Simulation summary

lone Mo adatom on stepped Cu(111) at the B step (triangular microfacet) | transition-state theory on r2SCAN+rVV10 (remark: this method missed its lab check on barriers; the adatom is metastable, as it's lower once it enters or rearranges the surface) | rate per path of descending the step by a hop (25 °C) 210 s⁻¹ | rate per path of descending the step by a hop (100 °C) 20000 s⁻¹ | rate per path of descending the step by a hop (250 °C) 3.5e+06 s⁻¹ | rate per path of descending the step by a hop (400 °C) 6.2e+07 s⁻¹